DFT results

Q: What does r2SCAN+rVV10 + transition-state theory with a kT/h prefactor give for a silicon dangling bond with two O back-bonds and one Si back-bond near the SiO₂/Si(001) interface (model no. 2) (0.9 Å into the amorphous SiO2 from interface 1, total charge 0, reaction: Si-H + NH3 → Si-NH2 + H2) (remark: one path at one site in one model; not checked against measurements)?
A: The lg(kf/s⁻¹), ZPE-corrected, at 125 °C is -0.1, the lg(kf/s⁻¹), ZPE-corrected, at 400 °C is 5.5, the log10(k_rev/s⁻¹) with zero-point energy correction at 125 °C is 3.9 and the log10(k_rev/s⁻¹) with zero-point energy correction at 400 °C is 7.8.

Task: estimate the r2SCAN+rVV10 on rev-vdW-DF2 geometries result for an ordered monolayer of the phosphonic acid C11H26NO3P (R-PO(OH)2 → RPO3H* + H*, R = 11-aminoundecyl, H* on a surface anion) on bare anatase TiO₂(101) slab (remark: not checked against measurements; a small difference, which magnifies errors; at one density or more, protons moved, so the layer isn't quite the equation's product).
Answer: differential reaction energy per molecule from 3.45 to 5.17 molecules/nm² (negative = favorable) -2.6 eV

Task: estimate the HISS + transition-state theory with a kT/h prefactor result for V_O defect in the interface region of a-HfO₂ on a-SiO₂ (0.6 Å into the amorphous HfO2 from interface 2, total charge +2, reaction: H in the O vacancy + H on a nearby anion → the vacancy + H2) (remark: one path at one site in one model; may include a change elsewhere in the stack; the products have a lower arrangement; not checked against measurements).
Answer: log10(k_rev/s⁻¹) with zero-point energy correction at 125 °C -2.2 and log10(k_rev/s⁻¹) with zero-point energy correction at 400 °C 4.2

Q: What does r2SCAN-D4/SMD//B3LYP-D4 give for the Ge(OH)₃-OSiH₃ + OH⁻ reaction (aqueous, Ge-O cleavage, SiGe oxide cluster model) (1 M etchant, 4 more waters treated explicitly, associative channel) (remark: this method missed its lab check)?
A: The Gibbs free energy of activation ΔG‡ at 25 °C for the greatest climb from the reactants or any previously reached minimum is 24.9 kJ mol⁻¹ and the per-bond log10 TST rate (rate in s⁻¹) for 1 M etchant at T = 25 °C is 8.4.